Simulation summary

Formula & Space group & Functional & Result \\
\hline
La6 Pd1 Sn2 & P6̄2m & DFT (r2SCAN) & energy of formation -0.67 eV/atom \\
Rb2Y2NpSe6 & C2/m & r²SCAN+rVV10 shifted to the HSE06 gap & refractive index at 589 nm (perpendicular to the ab plane) 2.19; refractive index at 589 nm (at 8° from a) 2.43; refractive index at 589 nm (nearly perpendicular to the ac plane) 2.43 \\
C₁₂H₂₄Cl₄CuN₆O₈S₂ & P1̄ & r²SCAN+rVV10 & energy above hull 207 meV/atom; cohesive energy 4.27 eV/atom; density 1.90 g/cm³ \\
titanous chloride & C2/c & r²SCAN+U+rVV10 & gap slope with pressure -94.1 meV/GPa; calculated gap slope with log volume 1.60 eV; calculated least direct gap slope with log volume 1.70 eV; log moment slope with log volume 0.06; hydrostatic bulk modulus 17.0 GPa \\
Hf2 Ir3 Mg1 & P4/mmm & DFT (r2SCAN) & plasma frequency 4.96 eV; rms Fermi velocity 6.52 ×10⁵ m/s; resistivity times mean free path 14.0 ×10⁻¹⁶ Ω m²; lowest plasma frequency 3.38 eV; highest plasma frequency 7.13 eV; resistivity times mean free path along best axis 6.74 ×10⁻¹⁶ Ω m² \\
Cr1 O6 Os1 Tl1 & P312 & DFT (r2SCAN) & energy of formation -1.36 eV/atom \\
Pb1 S4 Tl2 Zr1 & C2/c & r²SCAN+SOC & valence spin splitting 0.00 meV; valence spin splitting coefficient α 0.00 eV Å; conduction spin splitting 0.00 meV; conduction spin splitting coefficient α 0.00 eV Å \\
Cu1 Ge2 Y2 & C2/m & DFT (r2SCAN) & field gradient Vzz (Cu) 1.21 ×10²¹ V/m²; field gradient's asymmetry (Cu) 0.11; quadrupole coupling size (Cu) 6.42 MHz; highest NQR line (Cu) 3.21 MHz \\
Chevrel phase InMo₆Se₈ & R3̄ & DFT (r2SCAN) & plasma frequency 1.41 eV; rms Fermi velocity 1.50 ×10⁵ m/s; resistivity times mean free path 43.5 ×10⁻¹⁶ Ω m²; lowest plasma frequency 1.36 eV; highest plasma frequency 1.50 eV; resistivity times mean free path along best axis 40.4 ×10⁻¹⁶ Ω m² \\
Ca2 Ge3 Pt4 Ti1 & P4̄m2 & DFT (r2SCAN) & unscreened plasma energy of free electrons 2.94 eV; least unscreened plasma energy over polarisations 2.72 eV; lowest plasmon 15.05 eV; sunlight absorbed by an opaque piece 48 %; daylight through a 10 nm film 25 %; width of hyperbolic range 0.00 eV \\
Rh4 Sn3 Sr2 & Cmce & DFT (r2SCAN) & interband ε2 (3 eV) 9.2; interband ε2 (5 eV) 6.5 \\
CsTlFeBr4 & P21/m & r²SCAN+U+rVV10 & electrons per atom (filled shells, Cs 5p) 6.0; band centre from the valence band top (filled shells, Cs 5p) -7.42 eV; electrons per atom (filled shells, Tl 6s) 2.0; band centre from the valence band top (filled shells, Tl 6s) -3.87 eV; electrons per atom (filled shells, Tl 6p) 0.8; electrons per atom (filled shells, Fe 3d) 6.3 \\
Ag1 Pd3 Ti8 & P4/mmm & DFT (r2SCAN) & field gradient Vzz (Ag) -7.29 ×10²¹ V/m²; field gradient's asymmetry (Ag) 0.00 \\
In5 Ir1 La1 Pt1 & Imm2 & DFT (r2SCAN) & electrons per atom (filled shells, Pt 5d) 9.0; band centre from the Fermi level (filled shells, Pt 5d) -3.47 eV; electrons per atom (filled shells, In 5s) 1.0; band centre from the Fermi level (filled shells, In 5s) -6.03 eV; electrons per atom (filled shells, In 5p) 2.0; band centre from the Fermi level (filled shells, In 5p) -3.56 eV \\
Ag1 Au1 Ba4 & P4/mmm & DFT (r2SCAN) & resistivity times mean free path along worst axis 28.5 ×10⁻¹⁶ Ω m²; spin polarisation of current -18 % \\
Cu3 Zr2 & P4/nmm & DFT (r2SCAN) & colour CIELAB (L*) 79; colour CIELAB (a*) -1; colour CIELAB (b*) 2; colour CIELAB (C*) 2 \\